Calculations on WSSe (S-W-Se upward) atop WSSe (Se-W-S upward), AbA AbA stacked (P = 8 GPa along the layer normal, ABC notation starting at the bottom, uppercase for anion sites) with optB86b-vdW (remark: not checked against measurements; sensitive to the choice of valence shells) yield a H − H(AbA BcB) of 334.25 meV per unit cell and an interlayer spacing d (between the facing atomic planes) of 3.111 Å.